Calculated properties

With PET-OMat-S (machine-learned potential), we obtain for tetragonal ScGeTe (P4/nmm) a compression modulus of 64 GPa.